{"formula": "BaAu2BiSb", "sg": "P4/nmm", "xc": "PET-OMAD-S (machine-learned potential)", "formation energy from the elements [eV atom⁻¹]": -0.58}
{"formula": "W₃SiGe₅", "sg": "C2, No. 5", "xc": "PET-OMAD-S (machine-learned potential)", "formation energy from the elements [eV atom⁻¹]": -0.03}
{"formula": "Al₂Se₂Te", "sg": "I4₁md, No. 109", "xc": "DFT (PBEsol)", "formation energy from the elements [eV atom⁻¹]": -0.69}
{"formula": "ZrNi₂Ge₂", "sg": "I4/mmm, No. 139", "xc": "DFT (PBEsol)", "formation energy from the elements [eV atom⁻¹]": -0.63}
{"formula": "BiMgS₂Br", "sg": "C2/m, No. 12", "xc": "vdW-DF-C09", "remark": "doubtful: it includes the strain energy of another functional's geometry", "formation energy from the elements [eV atom⁻¹]": -1.21}
{"formula": "NiLaGe", "sg": "P4/nmm, No. 129", "xc": "BLYP", "remark": "doubtful: it includes the strain energy of another functional's geometry", "formation energy from the elements [eV atom⁻¹]": -0.58}
{"formula": "Zr₃O", "sg": "P3̄1c, No. 163", "xc": "MACE-MPA-0 (machine-learned potential)", "formation energy from the elements [eV atom⁻¹]": -1.42}
{"formula": "Ni₄Pt₄Fe₂Mn", "sg": "Immm, No. 71", "xc": "optPBE-vdW", "remark": "doubtful: it includes the strain energy of another functional's geometry", "formation energy from the elements [eV atom⁻¹]": -0.16}
{"formula": "MoTi₄HfSi₄", "sg": "P4/m, No. 83", "xc": "DFT (r2SCAN)", "formation energy from the elements [eV atom⁻¹]": -0.77}
{"formula": "Co₂RhNb₂", "sg": "P4/mbm, No. 127", "xc": "BEEF-vdW", "remark": "doubtful: it includes the strain energy of another functional's geometry", "formation energy from the elements [eV atom⁻¹]": -0.24}
{"formula": "Mg3HfTi2N6", "sg": "C2/m", "xc": "PET-OMAD-S+D3(BJ) (machine-learned potential)", "formation energy from the elements [eV atom⁻¹]": -1.63}
{"formula": "Hf4Bi3Sb5", "sg": "Fmm2", "xc": "hybrid DFT (HSE06)", "formation energy from the elements [eV atom⁻¹]": -0.33}
{"formula": "La2GeS5", "sg": "Pbam", "xc": "DFT (PBEsol)", "formation energy from the elements [eV atom⁻¹]": -1.53}
{"formula": "InSiS₃", "sg": "C2/m, No. 12", "xc": "rev-vdW-DF2", "formation energy from the elements [eV atom⁻¹]": -0.64}
{"formula": "Nb₃Ti₄", "sg": "I4/mmm, No. 139", "xc": "hybrid DFT (HSE06)", "remark": "doubtful: it includes the strain energy of another functional's geometry", "formation energy from the elements [eV atom⁻¹]": 0.12}
{"formula": "BiIn₂NiPd", "sg": "P3m1, No. 156", "xc": "hybrid DFT (HSE06)", "remark": "doubtful: it includes the strain energy of another functional's geometry", "formation energy from the elements [eV atom⁻¹]": -0.27}
{"formula": "In6N3PAs2", "sg": "P31m", "xc": "DFT (r2SCAN)", "formation energy from the elements [eV atom⁻¹]": 0.00}
{"formula": "SnCd₂SiAs₄", "sg": "I4̄, No. 82", "xc": "PET-OMat-S (machine-learned potential)", "formation energy from the elements [eV atom⁻¹]": -0.12}
{"formula": "NbNi2Al5", "sg": "I4/mmm", "xc": "r²SCAN+rVV10", "remark": "doubtful: it includes the strain energy of another functional's geometry", "formation energy from the elements [eV atom⁻¹]": -0.55}
{"formula": "Pd3PtSi8", "sg": "C2/m", "xc": "DFT (PBEsol)", "formation energy from the elements [eV atom⁻¹]": -0.36}
{"formula": "CdPb₄Te₅", "sg": "Immm, No. 71", "xc": "AM05", "remark": "doubtful: it includes the strain energy of another functional's geometry", "formation energy from the elements [eV atom⁻¹]": -0.34}
{"formula": "TiNiP", "sg": "Pnma", "xc": "DFT (PBEsol)", "formation energy from the elements [eV atom⁻¹]": -1.18}
{"formula": "Bi₄STe₂Se₃", "sg": "Cm, No. 8", "xc": "DFT (LDA)", "remark": "doubtful: it includes the strain energy of another functional's geometry", "formation energy from the elements [eV atom⁻¹]": -0.29}
{"formula": "V2MoMn", "sg": "Pmma", "xc": "PET-OMat-S (machine-learned potential)", "formation energy from the elements [eV atom⁻¹]": -0.17}
{"formula": "U₂SbN₂", "sg": "P3̄m1, No. 164", "xc": "DFT (LDA)", "remark": "doubtful: it includes the strain energy of another functional's geometry", "formation energy from the elements [eV atom⁻¹]": -1.20}
{"formula": "AlInZr₂", "sg": "Pmmm, No. 47", "xc": "AM05", "formation energy from the elements [eV atom⁻¹]": -0.40}
{"formula": "Ga₃La", "sg": "C2/m, No. 12", "xc": "BEEF-vdW", "remark": "doubtful: it includes the strain energy of another functional's geometry", "formation energy from the elements [eV atom⁻¹]": -0.58}
{"formula": "Zr₂Se₃Te", "sg": "C2/m, No. 12", "case": "two-dimensional structure, 1L", "xc": "r²SCAN+D3(BJ)", "formation energy from the elements [eV atom⁻¹]": -1.35}
{"formula": "Sc₂S₃", "sg": "P3̄m1, No. 164", "case": "two-dimensional structure, 1L", "xc": "DFT (LDA)", "remark": "doubtful: it includes the strain energy of another functional's geometry", "formation energy from the elements [eV atom⁻¹]": -1.99}
{"formula": "Ir₇CoGe₈", "sg": "R3, No. 146", "xc": "hybrid DFT (HSE06)", "remark": "doubtful: it includes the strain energy of another functional's geometry", "formation energy from the elements [eV atom⁻¹]": -0.25}
{"formula": "LuLaO₃", "sg": "R3̄, No. 148", "xc": "DFT (r2SCAN)", "formation energy from the elements [eV atom⁻¹]": -3.77}
{"formula": "Sn₄IrCo₃Mg₄", "sg": "I4̄2m, No. 121", "xc": "DFT (r2SCAN)", "remark": "doubtful: the cell isn't fully relaxed", "formation energy from the elements [eV atom⁻¹]": -0.12}